Calculated properties

According to r2SCAN, iron iridium germanide (FeIr₂Ge₄) (C2/m) has a mean Bader effective charge QB of Fe of 0.28 e, a mean Bader effective charge QB of Ir of -0.81 e and a mean Bader effective charge QB of Ge of 0.34 e. At the r²SCAN+rVV10 level, SbP₂ (C2/m) shows a Bader volume averaged over Sb sites of 30.2 Å^3 and a Bader volume averaged over P sites of 22.0 Å^3. According to r²SCAN+rVV10, Ag₂SnGeSe₄ (Pmn2₁) has a centroid of the occupied Ge 4s PDOS (E_VBM = 0) of -9.89 eV, a germanium 4p occupation number per atom of 2.3, a selenium 4p occupation number per atom of 4.6 and a centroid of the occupied Se 4p PDOS (E_VBM = 0) of -2.93 eV. At the r2SCAN level, intermetallic ScNi₂Zn (I4/mmm) shows a real part of the dielectric constant at a wavelength of 633 nm of -4.1 and an imaginary permittivity ε″ at 633 nm of 13. At the r2SCAN level, intermetallic WCo₂Ni (I4/mmm) shows a tungsten 5d occupation number per atom of 5.1, an EF-referenced center of mass of the occupied W 5d partial DOS of -3.47 eV, a cobalt 3d occupation number per atom of 7.8, an EF-referenced center of mass of the occupied Co 3d partial DOS of -2.47 eV, a nickel 3d occupation number per atom of 8.8 and an EF-referenced center of mass of the occupied Ni 3d partial DOS of -2.28 eV. According to r2SCAN, intermetallic BaAu₂ZnAl (I4̄m2) has an imaginary part of the interband dielectric function at 0.5 eV of 53, an imaginary part of the interband dielectric function at 0.75 eV of 27, an imaginary part of the interband dielectric function at 1 eV of 25, an imaginary part of the interband dielectric function at 1.25 eV of 23, an imaginary part of the interband dielectric function at 1.5 eV of 26 and an imaginary part of the interband dielectric function at 2 eV of 19. At the r²SCAN+rVV10 level, C15H8O7S (P-1) shows an energy above the convex hull of 311 meV per atom, an atomisation energy per atom of 5.38 eV per atom and a crystal density of 1.82 g/cm3. At the r²SCAN+rVV10 level, HfVAt₆ (P3̄1m) shows an energy above the convex hull of 0.0 meV per atom, a crystal density of 7.73 g/cm3 and a formation energy with SOC of -0.562 eV per atom.